DFT (r2SCAN) predicts that RuAgF$_6$ [P$\bar{3}$1c, #163] has a stiffness matrix element C$_{11}$ of 23.5 GPa, a stiffness matrix element C$_{12}$ of 10.8 GPa, a stiffness matrix element C$_{13}$ of 13.5 GPa, a stiffness matrix element C$_{33}$ of 26.7 GPa, a stiffness matrix element C$_{44}$ of 11.9 GPa and a stiffness matrix element C$_{15}$ of -5.8 GPa.